Within HSE06 on r²SCAN geometries, a Ga atom (bonded to 4 O; 3.87 Å from the defect) at interstitial H (charge +1; as a hydroxyl; nearest metals Zn at 2.3 Å, Ga at 2.4 Å, Zn at 2.5 Å, Ga at 2.7 Å and Ga at 3.2 Å) in amorphous oxide of Ga and Zn in the atomic ratio 2:1 (remark: such values missed their lab check; a learned potential made the glass; includes a lasting rearrangement of the glass) is found to have a ⁷¹Ga quadrupole coupling C_Q (eQV_zz/h) of 27.3 MHz.